Calculated properties

With PBEsol, we obtain for P_W at the (112)[1-10] symmetric tilt grain boundary in C11b WSi2 (1 solute atom per 0.82 nm²) (remark: not checked against measurements; the solute relaxes over 1 Å off that site) an energy of the solute at its most stable segregation site minus that on a substitutional site in bulk WSi2 of -2.29 eV.
With r²SCAN, we obtain for Cu_W substitutional defect at the coincidence-site interface of tetragonal-phase WSi2(110) and Ti-terminated TiN(111) (solute on the most open W site, one per 0.71 nm², 4:9 cell match, 0.2° rotation, TiN strain 1.2% and 0.4%) (remark: not checked against measurements; an idealized interface, with no sites tried inside the TiN) an energy of the segregated solute minus that of the solute on a substitutional site in bulk WSi2 of -2.44 eV.
Calculations on S substituting for W at the coincidence interface of tetragonal WSi2(110) with Si-terminated 3C-SiC(111) (0.71 nm² of interface per solute atom, surface cell ratio 4:9, relative rotation 0.2°, residual SiC strain -1.7% / -2.5%) with PBEsol (remark: not checked against measurements; an idealized interface, with no sites tried inside the SiC; the solute relaxes over 1 Å off that site) yield an energy of the solute at its most stable segregation site minus that on a substitutional site in bulk WSi2 of -3.38 eV.